Computed values

compound	system	method	remark	result
the reaction Si3H8* → SiH3SiH2* + SiH3* on Ni/Si-terminated NiSi(111) precovered with 6.9 Cl per nm²	1.16 nm² cell	rev-vdW-DF2	this method missed its lab check on clean surfaces' barriers; an adsorbed state may be short-lived	forward activation barrier from the adsorbed reactant 1.93 eV
the reaction cyclo[CCHCHCHCHCH]* → cyclo[CCCHCHCHCH]* + H* on Si-terminated Mo5Si3(110)	-	rev-vdW-DF2	this method missed its lab check	forward activation barrier from the adsorbed reactant 0.77 eV
reaction SiH₂I₂* → SiHI₂* + H* on Ru/Si-terminated CsCl-type RuSi(110) with 2.1 trimethylenemethane (tmm) per nm² preadsorbed	0.97 nm² cell, tmm: trimethylenemethane	RPBE//rev-vdW-DF2	the surface itself rearranges; the layer rearranges into a higher form than its reference, and a lower one may exist; it may split as it lands; the barrier may be too low, as DFT didn't follow the whole path; the reactant is unbound in this method, so this means little	forward activation barrier from the adsorbed reactant 0.11 eV
reaction Ru(cymene)(tmm)* → Ru(cyclo[C(CH(CH3)2)CHCHC(CH2)CHCH])(tmm)* + H* on Ru(0001) precovered with 1.9 tmm per nm²	1.59 nm² cell, cymene: p-cymene, tmm: trimethylenemethane	rev-vdW-DF2	this method missed its lab check on clean surfaces' barriers; the barrier may be too high, as the path starts above the reactants' lowest state	forward activation barrier from the adsorbed reactant 0.69 eV
cyclo[C(CHCO)CHCHCHCH]* → cyclo[C(CH)CHCHCHCH]* + CO* on the Rh(100) surface	-	RPBE//rev-vdW-DF2	-	forward activation barrier from the adsorbed reactant 0.36 eV
HCOOH* dissociation into HCO* and OH* on Mo(110) with 2.7 preadsorbed CH₂CHCH₂ per nm²	surface cell area 1.12 nm²	rev-vdW-DF2	this method missed its lab check on clean surfaces' barriers	forward activation barrier from the adsorbed reactant 0.32 eV
reaction MoH2Cp2* → MoH2(cyclo[CCHCHCHCH])(Cp)* + H* on Si-terminated tetragonal MoSi2(112) precovered with 4.8 CH3 per nm²	surface cell area 1.65 nm²	RPBE//rev-vdW-DF2	the reactant is unbound in this method, so this means little	forward activation barrier from the adsorbed reactant 3.32 eV
dissociation of adsorbed SiH₃SiH₂SiH₂ to adsorbed SiH₃SiH₂ and SiH₂ on Si-terminated HfSi(210) (lattice constants b < c < a)	-	RPBE//rev-vdW-DF2	an adsorbate has partly split; the saddle has no imaginary mode on a rigid slab	forward activation barrier from the adsorbed reactant 0.31 eV
Si₃H₈* → SiH₃SiH₂SiH₂* + H* step on PtSi(011) with Si termination, axes b < a < c, and 6.3 Cl per nm² preadsorbed	surface cell area 1.58 nm²	RPBE//rev-vdW-DF2	the surface itself rearranges; the reactant is unbound in this method, so this means little	forward activation barrier from the adsorbed reactant 1.73 eV
reaction Ru(tmm)* → Ru* + tmm* on Al/Ru-terminated RuAl(110)	tmm: trimethylenemethane	RPBE//rev-vdW-DF2	-	forward activation barrier from the adsorbed reactant 0.91 eV
the reaction hfac* → CF2C(O)CHC(CF3)O* + F* on Al/Cu-terminated θ-CuAl2(101)	hfac: hexafluoroacetylacetonate	r2SCAN+rVV10//rev-vdW-DF2	the same calculation in rev-vdW-DF2 missed its lab check; the surface itself rearranges	forward activation barrier from the adsorbed reactant 0.29 eV
reaction Ir(MeCp)(chd)* → Ir(chd)* + (MeCp)* on Ir(211) precovered with 5.5 H per nm²	1.82 nm² cell, chd: 1,3-cyclohexadiene	rev-vdW-DF2	this method missed its lab check on clean surfaces' barriers; an adsorbate's ring lies on the surface, and has nearly left its metal	forward activation barrier from the adsorbed reactant 0.18 eV
the reaction AlI3* → AlI2* + I* on Al/Ni-terminated NiAl(110) precovered with 3.2 PF3 per nm²	0.94 nm² cell	optB88-vdW//rev-vdW-DF2	the same calculation in rev-vdW-DF2 missed its lab check on clean surfaces' barriers; it may split as it lands; the saddle has no imaginary mode on a rigid slab; the layer rearranges into a higher form than its reference, and a lower one may exist; an earlier saddle may be higher	forward activation barrier from the adsorbed reactant 0.05 eV
reaction SiOCH(CH3)2* → CH3CH(CH3)O* + Si* on Si/Ti-terminated C54-TiSi2(131) (axes a < b < c)	-	rev-vdW-DF2	this method missed its lab check	forward activation barrier from the adsorbed reactant 0.12 eV
the reaction Co(CH2CHCH2)(CO)3* → Co(CO)3* + CH2CHCH2* on Si-terminated CoSi2(111) precovered with 8.1 H per nm²	1.49 nm² cell	r2SCAN+rVV10//rev-vdW-DF2	the same calculation in rev-vdW-DF2 missed its lab check on clean surfaces' barriers; the layer has a lower arrangement that the search missed; a lower path may have been missed	forward activation barrier from the adsorbed reactant 0.53 eV
the reaction Al(CH3)2Cl* → Al(CH3)Cl* + CH3* on Al/Sc-terminated Al3Sc(111) precovered with 2.5 (MeCp) per nm²	2.03 nm² cell	optB88-vdW//rev-vdW-DF2	the same calculation in rev-vdW-DF2 missed its lab check on clean surfaces' barriers; the surface itself rearranges; the layer rearranges into a higher form than its reference, and a lower one may exist; may include a further rebuilding of the surface	forward activation barrier from the adsorbed reactant 0.62 eV
reaction HfCpCl3* → Hf(cyclo[CCHCHCHCH])Cl3* + H* on Hf/N-terminated HfN(100)	-	rev-vdW-DF2	this method missed its lab check	forward activation barrier from the adsorbed reactant 1.00 eV; energy of the activated complex relative to the reactant in the gas phase -2.48 eV